Simulation summary

| formula | symmetry | system | method | result |
|---|---|---|---|---|
| Ti5VO10 | Amm2 | +3% biaxial strain in the (001) plane | DFT (PBEsol) | first-shell V bond distance (max.) 2.137 Å; (001) out-of-plane strain -4.475 % |
| orthorhombic ZrTiV$_2$O$_8$ | #21 | uniaxially strained by -1% along [100] | DFT (PBEsol) | first-shell V bond distance (max.) 1.933 Å; average transverse strain 0.434 % |
| orthorhombic VNbO$_4$ | #65 | biaxial ε$_∥$ = +1%, (010) plane | DFT (PBEsol) | first-shell V bond distance (max.) 1.981 Å; (010) out-of-plane strain -0.470 % |
| InVSe4 | Pmn21 | +1.6% biaxial strain in the (001) plane | PBE+D3(BJ) | first-shell V bond distance (max.) 2.539 Å; (001) out-of-plane strain -1.435 % |
| TaNbV | Imma | - | DFT (PBE) | first-shell V bond distance (max.) 2.613 Å |
| orthorhombic MgSc$_2$V$_2$Cd | #65 | biaxial ε$_∥$ = +2.4%, (001) plane | DFT (PBEsol) | first-shell V bond distance (max.) 2.863 Å; (001) out-of-plane strain -2.979 % |
| orthorhombic Ti$_2$TaVS$_8$ | #35 | biaxial ε$_∥$ = +1%, (100) plane | DFT (PBEsol) | first-shell V bond distance (max.) 2.459 Å; (100) out-of-plane strain -0.311 % |
| orthorhombic TiVGe$_4$ | #22 | uniaxially strained by +1% along [010] | r2SCAN meta-GGA | first-shell V bond distance (max.) 2.867 Å; average transverse strain -0.107 % |
| VSnSe4 | P2/m | -3% uniaxial strain along [010] | rVV10 | first-shell V bond distance (max.) 2.540 Å; average transverse strain 1.065 % |
| alpha-TeVO4 | P21/c | +3% uniaxial strain along [100] | DFT (PBE) | first-shell V bond distance (max.) 2.084 Å; average transverse strain -0.479 % |
| orthorhombic V$_2$TaNbO$_8$ | #71 | uniaxially strained by +1.6% along [001] | DFT (PBE) | first-shell V bond distance (max.) 2.074 Å; average transverse strain -0.240 % |
| orthorhombic VOCl | #59 | biaxial ε$_∥$ = +1.5%, (001) plane | r²SCAN+D3(BJ) | first-shell V bond distance (max.) 2.376 Å; (001) out-of-plane strain -1.524 % |